Relaxed structures from a DFT study of WF6 adsorbed on bare IrO2(110)

They can include metastable forms and reference structures, such as a clean host or a free molecule. Learned potentials proposed many of the starting structures, and made any amorphous part.

A slab (F6Ir36O72W), relaxed in rev-vdW-DF2 with the first 36 atoms held:
115
Lattice="11.4679 0 0 -4.4021 10.5894 0 0 0 30.192" pbc="T T F"
O 0 0 5.032
O 8.823 1.765 5.032
O 6.178 3.529 5.032
O 3.533 5.295 5.032
O 0.888 7.06 5.032
O -1.757 8.824 5.032
O 2.413 0.752 6.25
Ir 4.411 0.883 6.25
Ir 10.146 0.883 6.25
O 6.41 1.012 6.25
O -0.232 2.517 6.25
Ir 1.766 2.648 6.25
Ir 7.501 2.648 6.25
O 3.765 2.778 6.25
O 8.592 4.282 6.25
Ir -0.879 4.412 6.25
Ir 4.855 4.412 6.25
O 1.12 4.542 6.25
O 5.946 6.046 6.25
Ir 2.21 6.177 6.25
Ir 7.944 6.177 6.25
O -1.526 6.307 6.25
O 3.301 7.812 6.25
Ir -0.435 7.941 6.25
Ir 5.3 7.941 6.25
O 7.297 8.072 6.25
O 0.656 9.577 6.25
Ir -3.08 9.707 6.25
Ir 2.655 9.707 6.25
O 4.653 9.837 6.25
O 0 0 7.467
O 8.823 1.765 7.467
O 6.178 3.529 7.467
O 3.533 5.295 7.467
O 0.888 7.06 7.467
O -1.757 8.824 7.467
O 4.25 0.639 8.194
O 1.609 2.403 8.191
O -1.037 4.184 8.196
O 7.774 5.923 8.191
O 5.15 7.709 8.197
O 2.491 9.468 8.192
O 6.767 1.555 9.332
O 4.129 3.315 9.331
O 1.482 5.082 9.324
O -1.169 6.849 9.325
O 7.661 8.609 9.326
O 5.012 10.378 9.326
Ir 3.036 1.681 9.414
Ir 8.763 1.682 9.425
Ir 0.391 3.444 9.409
Ir 6.123 3.446 9.44
Ir 3.48 5.207 9.423
Ir 9.208 5.217 9.41
Ir 0.832 6.975 9.428
Ir 6.572 6.976 9.411
Ir -1.812 8.741 9.429
Ir 3.919 8.743 9.41
Ir 1.275 10.508 9.414
Ir 7.01 10.504 9.429
O 1.942 0.045 9.526
O -0.704 1.81 9.526
O 8.12 3.575 9.517
O 5.475 5.34 9.515
O 2.83 7.104 9.524
O 0.185 8.87 9.526
O 4.458 0.952 10.644
O 1.815 2.716 10.636
O -0.82 4.49 10.625
O 7.929 6.155 10.646
O 5.348 8.024 10.63
O 2.699 9.778 10.637
O 8.697 1.567 11.392
O 6.063 3.354 11.427
O 3.4 5.105 11.387
O 0.768 6.893 11.39
O -1.87 8.652 11.393
O 6.959 10.411 11.391
O 8.497 4.093 12.547
Ir -0.997 4.229 12.54
O 5.813 5.875 12.545
Ir 5.181 7.754 12.543
O 2.302 0.578 12.632
Ir 4.296 0.706 12.575
Ir 10.035 0.687 12.631
O -0.345 2.341 12.618
Ir 1.649 2.462 12.564
Ir 7.429 2.458 12.635
Ir 4.7 4.262 12.63
Ir 2.076 6 12.628
Ir 7.822 5.983 12.591
O 3.185 7.638 12.616
Ir -0.558 7.763 12.635
O 0.543 9.408 12.634
Ir -3.196 9.519 12.636
Ir 2.534 9.528 12.565
O 3.643 2.598 12.742
O 0.99 4.356 12.705
O -1.648 6.122 12.672
O 7.178 7.879 12.678
O 4.535 9.641 12.708
O 6.294 0.836 12.75
O 8.732 1.561 13.789
O 3.385 5.135 13.784
O 0.784 6.907 13.796
O -1.852 8.677 13.802
O 6.968 10.432 13.797
O 6.148 3.491 13.932
F 7.737 5.792 14.571
F 8.144 3.558 15.407
F 5.471 5.802 15.358
W 6.431 4.23 15.743
F 4.649 3.678 15.957
F 6.532 2.861 17.008
F 7.142 5.293 17.085

A slab (F6Ir36O72W), relaxed in vdW-DF2 with the first 36 atoms held:
115
Lattice="11.7722 0 0 -4.5189 10.8703 0 0 0 30.993" pbc="T T F"
O 0 0 5.166
O 9.057 1.812 5.166
O 6.342 3.623 5.166
O 3.626 5.435 5.166
O 0.911 7.247 5.166
O -1.804 9.058 5.166
O 2.477 0.772 6.416
Ir 4.528 0.906 6.416
Ir 10.415 0.906 6.416
O 6.58 1.039 6.416
O -0.238 2.584 6.416
Ir 1.813 2.718 6.416
Ir 7.7 2.718 6.416
O 3.865 2.851 6.416
O 8.82 4.396 6.416
Ir -0.902 4.529 6.416
Ir 4.984 4.529 6.416
O 1.15 4.662 6.416
O 6.104 6.207 6.416
Ir 2.269 6.341 6.416
Ir 8.155 6.341 6.416
O -1.566 6.474 6.416
O 3.389 8.019 6.416
Ir -0.446 8.152 6.416
Ir 5.44 8.152 6.416
O 7.491 8.287 6.416
O 0.674 9.831 6.416
Ir -3.161 9.964 6.416
Ir 2.725 9.964 6.416
O 4.776 10.098 6.416
O 0 0 7.665
O 9.057 1.812 7.665
O 6.342 3.623 7.665
O 3.626 5.435 7.665
O 0.911 7.247 7.665
O -1.804 9.058 7.665
O 4.39 0.698 8.417
O 1.679 2.514 8.415
O -1.035 4.347 8.423
O 8.01 6.123 8.418
O 5.323 7.96 8.423
O 2.589 9.762 8.415
O 6.96 1.615 9.606
O 4.25 3.423 9.606
O 1.534 5.237 9.603
O -1.189 7.051 9.605
O 7.879 8.856 9.605
O 5.159 10.674 9.603
Ir 3.13 1.748 9.67
Ir 9.01 1.751 9.678
Ir 0.414 3.56 9.668
Ir 6.299 3.559 9.697
Ir 3.589 5.369 9.678
Ir 9.462 5.379 9.675
Ir 0.869 7.182 9.686
Ir 6.766 7.178 9.675
Ir -1.845 8.997 9.684
Ir 4.04 8.995 9.668
Ir 1.324 10.808 9.67
Ir 7.21 10.806 9.686
O 2.008 0.071 9.762
O -0.707 1.883 9.76
O 8.348 3.693 9.755
O 5.636 5.503 9.755
O 2.922 7.317 9.76
O 0.206 9.129 9.762
O 4.577 0.979 10.932
O 1.858 2.787 10.929
O -0.851 4.599 10.927
O 5.485 8.226 10.927
O 2.772 10.032 10.928
O 8.127 6.299 10.95
O 8.978 1.679 11.704
O 6.253 3.491 11.739
O 3.535 5.311 11.704
O 0.822 7.125 11.705
O -1.887 8.934 11.702
O 7.175 10.741 11.705
Ir 4.439 0.772 12.918
Ir 1.72 2.582 12.911
Ir -0.998 4.396 12.903
Ir 5.354 8.012 12.903
Ir 2.635 9.826 12.911
O 2.394 0.647 13.001
Ir 10.338 0.759 12.992
O -0.323 2.458 13
Ir 7.656 2.549 12.978
O 8.744 4.253 12.964
Ir 4.845 4.425 12.978
O 6.001 6.083 12.964
Ir 2.163 6.214 12.992
Ir 8.064 6.204 12.971
O -1.661 6.34 13.008
O 3.305 7.892 13
Ir -0.541 8.022 12.987
O 7.404 8.147 13.008
O 0.59 9.706 13.001
Ir -3.246 9.827 12.987
O 6.499 0.894 13.055
O 3.761 2.721 13.055
O 1.047 4.528 13.055
O 4.69 9.952 13.055
O 8.997 1.671 14.176
O 3.52 5.326 14.176
O 0.827 7.133 14.175
O -1.871 8.958 14.173
O 7.18 10.749 14.175
O 6.236 3.465 14.343
F 8.021 6.14 14.925
F 6.425 1.375 16.052
F 4.234 2.837 16.052
W 6.084 3.237 16.249
F 7.926 3.533 16.46
F 5.649 5.052 16.46
F 5.916 2.985 18.116
